Computed values

With PBEsol on HSE06 geometries, we obtain for Mg on Ga's site next to Zn on Ga's site in beta-Ga2O3 [C2/m] (charge 0, spin 1, on the Ga site with 4 O at a mean 1.84 Å and the Ga site with 6 O at a mean 2.00 Å, about C1 symmetry, nucleus: Ga with 4 O at 1.81 to 1.90 Å, 4.81 Å from the atom with the most spin) (remark: the ground state is unsure) a ⁶⁹Ga quadrupole coupling constant of 23.8 MHz and a spin-up minus spin-down electron count in the atom's Voronoi cell of -0.004 electrons.
With DD-PBE0 on HSE06 geometries, we obtain for Fe on Ga's site next to interstitial N in wurtzite GaN [P63mc] (charge 0, spin 2, about Cs symmetry, nucleus: Ga with 4 N at 1.92 to 1.93 Å, 3.34 Å from the atom with the most spin, mean of 2 alike) a ⁶⁹Ga quadrupole coupling constant of 18.0 MHz and a spin-up minus spin-down electron count in the atom's Voronoi cell of 0.007 electrons.
Calculations on Ga on In's site next to Mo on In's site in bixbyite In2O3 [Ia-3] (charge +2, spin 1/2, on the In site with 6 O at a mean 2.19 Å and the In site with 6 O at a mean 2.19 Å, about C1 symmetry, nucleus: Ga with 5 O at 1.89 to 2.10 Å, part of the defect, 3.51 Å from the atom with the most spin) with hybrid DFT (HSE06) yield a ⁶⁹Ga quadrupole coupling constant of 6.94 MHz, a nuclear quadrupole coupling asymmetry η of 0.51, a spin-up minus spin-down electron count in the atom's Voronoi cell of 0.001 electrons and an atomic s spin population ρs (PAW sphere) of 0.001 electrons.
Calculations on Al on Zn's site next to Li on Zn's site in InGaZnO4 [P2/m] (Ga and Zn ordered in rows, charge +1, spin 1/2, about C1 symmetry, nucleus: Ga with 4 O at 1.84 to 1.89 Å, 2.63 Å from the atom with the most spin) with DD-PBE0 on HSE06 geometries yield a ⁶⁹Ga quadrupole coupling constant of -8.65 MHz and a spin-up minus spin-down electron count in the atom's Voronoi cell of -0.004 electrons.
With DD-PBE0 on HSE06 geometries, we obtain for a defect pair of a substitutional F impurity at the C site and a substitutional Ga impurity at the Si site in 4H-SiC (4H polytype, charge +1, spin 1/2, on the hexagonal site of Si and the quasi-cubic site of C, about C1 symmetry, nucleus: Ga with 3 C at 1.94 to 1.95 Å, part of the defect, 3.44 Å from the atom with the most spin) (remark: this charge is never the stable one) a ⁶⁹Ga quadrupole coupling constant of 108 MHz and a spin-up minus spin-down electron count in the atom's Voronoi cell of 0.061 electrons.